gas-phase ion-pair formation e⁻ + SnH2(iPr) → SnH(iPr)⁺ + H⁻ + e⁻ by PBE0-D3(BJ)//ωB97X-D3(BJ) (remark: not checked against measurements) -> thermochemical threshold Eth(0 K) 8.91 eV
pristine GaN(10-10), O atom (in Cl2MoO2; bonded to Mo) of reacted MoO2Cl2 (split into ClMoO2 (on Ga and N) and Cl (on Ga)), coverage 1.01 per nm² by r2SCAN ΔSCF on r2SCAN+rVV10 geometries (remark: not checked against measurements; other products may be lower; less sure, as electrons probably drifted into a level that the hole pulls down) -> O 1s binding energy shift relative to O bonded to Mo in gas-phase MoO2Cl2 -2.35 eV, final-state contribution to the O 1s core-level shift relative to O bonded to Mo in gas-phase MoO2Cl2 -1.91 eV